Compound  Space group  System  Method  Remark  Result
AgZnIn  P3m1  -  BEEF-vdW  -  V/N 20.8 Å3/atom
Hg₄Zn₄SeSTe₆  P1  -  PBEsol  -  mixing energy relative to Hg₂Zn₂STe₃ and Hg₂Zn₂SeTe₃ in the Cm structure -0.021 meV per atom
Ca₄Sb₂N (100) surface  I4/mmm  11.8 Å thick layer  HSE06  -  workfunction 3.81 eV
Pd₄Te (001) surface  P4̄2₁c  11.5 Å thick layer  r2SCAN+SOC  -  near-Fermi-level density of states (DOS, window half-width ≈ 0.2 eV) 0.625 states/eV per atom
Li₂AgBiCl₆  R3  -  PBEsol  -  calculated width of the largest electronic gap close to EF 2.859 eV; calculated occupied-unoccupied gap 2.859 eV
TiCoNiZn  F-43m  -  r2SCAN  -  V/N 12.1 Å3/atom
Ti₅Mn₄Co (110) surface  P4/mmm  8.3 Å thick layer  BLYP  doubtful: it includes the strain energy of another functional's geometry  surface energy 2.06 J m-2
YLu₃As₂SbBi  Pm  -  r2SCAN  -  mean separation ⟨d⟩ between lutetium and its 6 closest neighbors 2.966 Å; mean separation ⟨d⟩ between yttrium and its 6 closest neighbors 2.998 Å